Crystal  Space group  Functional  Remark  E_f [eV/atom]
Na6HgSn2  C2/m  revTPSS  doubtful: it includes the strain energy of another functional's geometry  -0.2